TASK on r2SCAN+rVV10 geometries predicts that a shorted MIM structure with rhodium-terminated RhAl(001) plates and a (001)-oriented P4mm PbTiO3 insulator (16 cation planes thick, ending in TiO2 below and PbO above, CsCl-type RhAl strained to fit the film, abrupt single-domain model, at the top electrode) (remark: the same calculation in r2SCAN+rVV10 missed its lab check; the electrode is strained by up to 7.8%; carriers spilled into the film in r2SCAN+rVV10, so barriers and fields reflect a pinned band edge, not the interface; includes any change in the interface's bonding) has a change in electron Schottky barrier height on polarization reversal (P away from minus toward the electrode) of 0.17 eV.
rev-vdW-DF2 gives Nb_W–H_ad complex in free-standing monolayer 2H-WSe2 a stable charge state at midgap Fermi level of 0.00 e.
r2SCAN predicts that substitutional titanium on the silicon site in 4H-carborundum (4H host, defect of charge 0 at the Si site having 4 C atoms between 1.88 and 1.89 Å away) (remark: such values missed their lab check) has a C 1s binding-energy shift from the defect-free crystal in the initial-state approximation (average of 4 atoms 2.0 Å from the defect center) of -0.32 eV, a Si 2p binding-energy shift from the defect-free crystal in the initial-state approximation (average of 10 atoms 3.1 Å from the defect center) of 0.01 eV, an initial-state ΔBE(C 1s) vs. defect-free crystal (single atom at r = 3.1 Å from defect center) of 0.17 eV, a C 1s binding-energy shift from the defect-free crystal in the initial-state approximation (average of 2 atoms 3.6 Å from the defect center) of 0.04 eV and an initial-state ΔBE(Si 2p) vs. defect-free crystal (single atom at r = 5.0 Å from defect center) of 0.08 eV.
B2GP-PLYP-D3(BJ)//ωB97X-D3(BJ) gives gaseous Ge(NMe2)2 (name: bis(dimethylamido)germanium) (remark: not checked against measurements; spin-contaminated) a vertical ionization energy of 7.65 eV.